{"formula": "Pd3Au4Bi", "sg": "I4/mmm", "xc": "DFT-r2SCAN", "reflectance (450 nm) [%]": 56, "reflectance (550 nm) [%]": 62, "reflectance (633 nm) [%]": 64, "reflectance (650 nm) [%]": 65}
{"formula": "Li4Ti3V3Sb2O16", "sg": "P1", "xc": "r2SCAN+U", "mean Bader basin volume (Li) [Å³]": 3.4, "mean Bader basin volume (Ti) [Å³]": 6.9, "mean Bader basin volume (V) [Å³]": 7.6, "mean Bader basin volume (Sb) [Å³]": 17.2, "mean Bader basin volume (O) [Å³]": 14.3}
{"formula": "Cs3Ho3US8", "sg": "R-3m", "xc": "r2SCAN+rVV10", "energy of formation [eV/atom]": -2.10}
{"formula": "LaPdSb3", "sg": "Pbcm", "xc": "r2SCAN+rVV10", "resistivity times mean free path along worst axis [×10⁻¹⁶ Ω m²]": 281}
{"formula": "La4Si7", "sg": "C2/m", "xc": "DFT-r2SCAN", "plasma frequency [eV]": 3.11, "rms Fermi velocity [×10⁵ m/s]": 4.34, "resistivity times mean free path [×10⁻¹⁶ Ω m²]": 23.9, "lowest plasma frequency [eV]": 2.07, "highest plasma frequency [eV]": 3.77, "resistivity times mean free path along best axis [×10⁻¹⁶ Ω m²]": 16.5}
{"formula": "orthorhombic rhodium hexafluoride", "xc": "r2SCAN+rVV10", "energy of formation [eV/atom]": -1.45}
{"formula": "Pa2O5H2", "sg": "Cmmm", "xc": "r2SCAN shifted to the HSE06 gap", "onset of direct absorption at 1 per μm [eV]": 4.80, "calculated onset above band gap [eV]": 0.47, "onset of direct absorption at 10 per μm [eV]": 5.11, "direct absorption at 589 nm [per μm]": 0.00, "efficiency of an ideal solar cell 0.5 μm thick by direct absorption [%]": 0.0}
{"formula": "MgMnNi2C", "sg": "P4/mmm", "xc": "DFT-r2SCAN", "states at the Fermi level per eV per atom of its element (Mn 3d)": 0.34, "states at the Fermi level per eV per atom of its element (Ni 3d)": 0.38, "states at the Fermi level per eV per atom of its element (C 2p)": 0.22}
{"formula": "Ni8PdP2", "sg": "P-1", "xc": "DFT-r2SCAN", "colour CIELAB (L*)": 80, "colour CIELAB (a*)": 0.00, "colour CIELAB (b*)": 7, "colour CIELAB (C*)": 7}
{"formula": "Ni3RuPt12", "sg": "P4/mmm", "xc": "DFT-r2SCAN", "site moments (Ru) [μB]": 1.89}
{"formula": "Fe3Cr2P6TeO24", "sg": "R3", "xc": "r2SCAN+U shifted to the HSE06 gap", "refractive index at 589 nm (across c)": 1.97, "refractive index at 589 nm (along c)": 2.02}
{"formula": "ScNiPdAl", "sg": "F-43m", "xc": "DFT-r2SCAN", "energy of formation [eV/atom]": -0.76}